Computed values

a-SiO2 slab with 4.1 surface OH per nm², reaction O-H* + HfCp2Me2 → O-Hf(C5H5)2Me* + CH4 (HfCp2Me2 = bis(cyclopentadienyl)dimethylhafnium) at a full inhibitor layer of (dimethylamino)trimethylsilane (bound by SiMe3(NMe2) + H* → SiC3H9* + C2H7N; 2.8 per nm²), less one molecule per cell,, simulation cell cross-section 1.45 nm² / r2SCAN+rVV10 (remark: one patch of a glass that a learned potential made; the slab has a lower form) / Bader charge of the reacting O atom at the transition state: -1.53 e / Bader charge of the reacting H atom at the transition state: 0.50 e / Bader charge of the reacting Hf atom at the transition state: 2.21 e / Bader charge of the reacting C atom at the transition state: -0.52 e